First-principles data

[r2SCAN+rVV10] clean (0001) surface of ruthenium, H2 adsorbed on a full inhibitor layer of butanoic acid (bound by nPrCOOH → C4H7O2* + ½ H2; 6.3 per nm²), 1.57 nm² supercell: shortest H–Ru distance between the molecule and the surface (H in the molecule, Ru in the surface) = 1.77 Å, largest adsorption-induced H–H bond stretch in the molecule = 14 %, net Bader charge of the adsorbed molecule = 0.03 e
[r2SCAN+rVV10] disordered RuO2 layer on Ru(0001), with 3.8 OH per nm² (a model of ruthenium's native oxide), carrying the product of O-H* + Ru(tmm)(CO)3 → O-Ru(CO)3(tmm·H)*, H2 adsorbed, 1.57 nm² supercell (remark: one patch of a glass that a learned potential made; the reference surface relaxed to a lower form): shortest H–Ru distance between the molecule and the surface (H in the molecule, Ru in the surface) = 2.88 Å, net Bader charge of the adsorbed molecule = 0.01 e